{"compound": "TiTa2Ir", "space_group": "P42/mmc, no. 131", "method": "PET-OMat-S (machine-learned potential)", "isotropic shear modulus μ (Hill approximation) [GPa]": 84.18, "E_VRH [GPa]": 223.2, "elastic stiffness coefficient c11 [GPa]": 393.9, "elastic stiffness coefficient c12 [GPa]": 125.2, "elastic stiffness coefficient c13 [GPa]": 132.2, "elastic stiffness coefficient c33 [GPa]": 358.4}
{"compound": "Cd4SnSiO8", "space_group": "I-4, no. 82", "method": "MACE-MPA-0 (machine-learned potential)", "isotropic shear modulus μ (Hill approximation) [GPa]": 15.26, "E_VRH [GPa]": 42.66, "elastic stiffness coefficient c11 [GPa]": 83.69, "elastic stiffness coefficient c12 [GPa]": 66.18, "elastic stiffness coefficient c13 [GPa]": 58.19, "elastic stiffness coefficient c33 [GPa]": 92.29}
{"compound": "Ca3Ti2O7", "space_group": "I4/mmm", "method": "GGA-PBEsol", "isotropic shear modulus μ (Hill approximation) [GPa]": 92.30, "E_VRH [GPa]": 233.0, "elastic stiffness coefficient c11 [GPa]": 314.1, "elastic stiffness coefficient c12 [GPa]": 77.07, "elastic stiffness coefficient c13 [GPa]": 97.82}
{"compound": "Sr2Ga2Al2TeS7", "space_group": "Cm, no. 8", "method": "PET-MAD-S 1.6 (machine-learned potential)", "isotropic shear modulus μ (Hill approximation) [GPa]": 20.89, "E_VRH [GPa]": 52.55, "highest Γ-point phonon frequency of the simulation cell [1/cm]": 469.1, "energy of mixing ΔE_mix (reference states: SrGaAlTe4 and SrGaAlS4, both in space group P4/nbm) [meV atom⁻¹]": 20.56, "Poisson's ratio (Voigt–Reuss–Hill average)": 0.258, "longitudinal acoustic velocity (polycrystalline average) [km s⁻¹]": 4.308}
{"compound": "Ag2ZnSiSe4", "space_group": "Pc", "method": "r2SCAN meta-GGA", "isotropic shear modulus μ (Hill approximation) [GPa]": 17.44, "E_VRH [GPa]": 47.45, "highest Γ-point phonon frequency of the simulation cell [1/cm]": 411.4, "Poisson's ratio (Voigt–Reuss–Hill average)": 0.360, "longitudinal acoustic velocity (polycrystalline average) [km s⁻¹]": 3.856, "speed of sound (shear waves, polycrystal) [km s⁻¹]": 1.803}
{"compound": "GaPSSe3", "space_group": "P1, no. 1", "method": "PET-OMat-S+D3(BJ) (machine-learned potential)", "isotropic shear modulus μ (Hill approximation) [GPa]": 18.16, "E_VRH [GPa]": 43.83, "Poisson's ratio (Voigt–Reuss–Hill average)": 0.207, "longitudinal acoustic velocity (polycrystalline average) [km s⁻¹]": 3.412, "speed of sound (shear waves, polycrystal) [km s⁻¹]": 2.074, "Debye temperature from elastic wave velocities [K]": 235.8}
{"compound": "LaRuGa5", "space_group": "P4/mmm, no. 123", "method": "PET-OMAD-S (machine-learned potential)", "isotropic shear modulus μ (Hill approximation) [GPa]": 49.15, "E_VRH [GPa]": 124.3, "elastic stiffness coefficient c11 [GPa]": 154.9, "elastic stiffness coefficient c12 [GPa]": 38.25, "elastic stiffness coefficient c13 [GPa]": 59.40, "elastic stiffness coefficient c33 [GPa]": 170.6}
{"compound": "TiPdRhGa", "space_group": "I-4m2, no. 119", "method": "PET-OMAD-S (machine-learned potential)", "isotropic shear modulus μ (Hill approximation) [GPa]": 66.12, "E_VRH [GPa]": 176.8, "elastic stiffness coefficient c11 [GPa]": 227.9, "elastic stiffness coefficient c12 [GPa]": 159.0, "elastic stiffness coefficient c13 [GPa]": 149.1, "elastic stiffness coefficient c33 [GPa]": 252.9}
{"compound": "half-Heusler ZrCoAs", "method": "PET-OMat-S (machine-learned potential)", "isotropic shear modulus μ (Hill approximation) [GPa]": 82.93, "E_VRH [GPa]": 206.2, "elastic stiffness coefficient c11 [GPa]": 254.6, "elastic stiffness coefficient c12 [GPa]": 73.49, "elastic stiffness coefficient c44 [GPa]": 78.22, "Poisson's ratio (Voigt–Reuss–Hill average)": 0.243}
{"compound": "Y3S2", "space_group": "R-3m, no. 166", "method": "PET-OMat-S (machine-learned potential)", "isotropic shear modulus μ (Hill approximation) [GPa]": 38.82, "E_VRH [GPa]": 98.35, "elastic stiffness coefficient c11 [GPa]": 125.1, "elastic stiffness coefficient c12 [GPa]": 30.11, "elastic stiffness coefficient c13 [GPa]": 50.33, "elastic stiffness coefficient c33 [GPa]": 122.2}
{"compound": "La2Ag3Ga", "space_group": "Cm, no. 8", "method": "PET-OMat-S (machine-learned potential)", "isotropic shear modulus μ (Hill approximation) [GPa]": 18.09, "E_VRH [GPa]": 48.90, "Poisson's ratio (Voigt–Reuss–Hill average)": 0.351, "longitudinal acoustic velocity (polycrystalline average) [km s⁻¹]": 3.213, "speed of sound (shear waves, polycrystal) [km s⁻¹]": 1.538, "Debye temperature from elastic wave velocities [K]": 177.8}
{"compound": "Sr3OS2", "space_group": "P-3m1", "method": "SevenNet-0 (machine-learned potential)", "isotropic shear modulus μ (Hill approximation) [GPa]": 28.71, "E_VRH [GPa]": 74.56, "elastic stiffness coefficient c11 [GPa]": 95.53, "elastic stiffness coefficient c12 [GPa]": 51.17, "elastic stiffness coefficient c13 [GPa]": 41.86, "elastic stiffness coefficient c33 [GPa]": 94.66}